DFT results

With CCSD(T)//ωB97X-D3(BJ), we obtain for the gas-phase reaction HF + SiH(OSiH3)3 → H2 + SiF(OSiH3)3 (second reactant: a molecular model of a hydride; surface modeled: silica) (remark: not checked against measurements) an enthalpy of activation at 298 K (singlet pathway, from separated reactants) of 122.3 kJ mol⁻¹.
Calculations on a Zn atom (bonded to 4 O; 3.87 Å from the defect) at an O vacancy holding one H (charge -1; as H on metal; the missing O was bonded to 1 In, 1 Ga and 2 Zn; nearest metals Zn at 2.0 Å, Ga at 2.0 Å, In at 2.1 Å, Zn at 2.3 Å and Zn at 3.4 Å) in amorphous oxide with a metal composition of In:Ga:Zn = 1:1:2 with r2SCAN (remark: not checked against measurements; a learned potential made the glass; it may ionize in a larger cell; metals trap two of the electrons, and in HSE06 such forms are almost never as stable as charge +1; without the cell's charged background, about 0.2 eV higher per unit of positive charge; with the core hole its sign may differ) yield an initial-state contribution to the Zn 1s binding energy shift from the average over Zn atoms in the defect-free film of 0.24 eV and an initial-state Zn 1s core-level shift (CLS) from the same atom's binding energy in the pristine structure of 0.07 eV.
Calculations on the reaction O-H* + HfCpCl3 → O-Hf(C5H5)Cl2* + HCl (HfCpCl3 = trichloro(cyclopentadienyl)hafnium) at a full inhibitor layer of (dimethylamino)trimethylsilane (bound by SiMe3(NMe2) + H* → SiC3H9* + C2H7N; 2.8 per nm²) on a-SiO$_2$ with a surface OH coverage of 4.1 per nm² (1.45 nm² cell) with r²SCAN+rVV10 (remark: not checked against measurements; one patch of a glass that a learned potential made; the slab has a lower form) yield an apparent barrier (transition state vs. separated reactants) of 1.59 eV, an activation energy E$_a$ referenced to the adsorbed state of 2.16 eV, a change in transition-state energy due to the inhibitor (inhibited − uninhibited, most favorable site on each) of 2.00 eV, a reaction energy from the separated reactants to the adsorbed products of 1.19 eV and an overall reaction energy, separated reactants to separated products of 1.01 eV.
Calculations on Sr-doped, O-deficient tetragonal ZrO$_2$ (P42/nmc) with Sr on 3.12% of cation sites and compensating vacancies on 1.56% of O sites (stress-free, one quasi-random Zr31SrO63 cell) with r2SCAN (remark: not checked against measurements) yield a shortest cell edge in the pseudocubic setting of 5.111 Å, a pseudocubic lattice parameter b$_{pc}$, with a$_{pc}$ ≤ b$_{pc}$ ≤ c$_{pc}$ of 5.112 Å and a longest pseudocubic lattice parameter of 5.225 Å.
Calculations on atomic O adsorbed on Rh(111) precovered with 3.0 CH2CHCH2 per nm² (1.01 nm² cell) with RPBE//rev-vdW-DF2 (remark: the same calculation in rev-vdW-DF2 missed its lab check on clean surfaces) yield a formation energy relative to H$_2$O(g) and H$_2$(g) of 0.77 eV and a shift in adsorption energy vs. the clean surface (positive if weaker) of 0.16 eV.
With ωB97M-V//ωB97X-D3(BJ), we obtain for the gas-phase electron-impact dissociative ionization e + GeF$_4$(PH$_3$) → GeF$_4$⁺ + PH$_3$ + 2e (remark: not checked against measurements) a thermochemical threshold at 0 K of 14.76 eV.
With ωB97M-V//ωB97X-D3(BJ), we obtain for FeI(CO)$_4$⁺ → I⁺ + Fe(CO)$_4$ in the gas phase (remark: not checked against measurements; includes a large, rough spin-orbit shift; a ground state's spin is unsure) an energy of dissociation at 0 K of 4.62 eV.
With r2SCAN, we obtain for gadolinium-doped wurtzite GaN (50% of cation sites) (stress-free, one quasi-random Ga24Gd24N48 cell) (remark: not checked against measurements) an a-axis length of 3.592 Å and a lattice constant c of 5.311 Å.